At the r2SCAN+rVV10 level, the etch step (*O)3Si(OSi(CH3)3) + HF(g) + NH3(g) → (*O)3SiF + NH3(g) + Si(CH3)3(OH)(g) (HF replacing OSi(CH3)3, with NH3 as the proton's relay) on amorphous SiO2 bearing 2.1 trimethylsiloxy groups and 2.1 OH groups per nm² (at the Si that starts bonded to O at 1.59, O at 1.61, O at 1.65 and O at 1.65 Å, whose 1.59 Å bond breaks, 1.45 nm² cell) (remark: this method missed its lab check on barriers; one patch of a glass that a learned potential made; one site of one small amorphous model; the saddle covers only part of the step) shows a kinetic barrier relative to an intermediate state of 1.23 eV, a ΔE‡ measured from the separated reactants of -0.73 eV, a reverse barrier from an intermediate of 0.84 eV and a maximum energy increase from any state to any later state along the reaction path, counting desorption of 1.98 eV.
According to RPBE//r2SCAN+rVV10, the etch step (*Ge)2GeBr2 + Br(g) → (*Ge)GeBr3 + *Ge• (Br• breaking the Ge-Ge back bond; once the site has reacted with 1 HBr) on Ge(100)-(2×1), with one H on each dimer atom (1.28 nm² cell) (remark: r2SCAN+rVV10 missed its lab check on barriers; a barrierless path may exist; its electronic state is in doubt; semilocal DFT tends to lower or remove radicals' barriers; the path was followed in a higher electronic state; the saddle covers only part of the step) has a barrier height measured from the adsorbed state of -0.01 eV, a reverse barrier from an intermediate of 0.29 eV and a highest overall barrier between any state and a later state on the energy profile of 0.01 eV.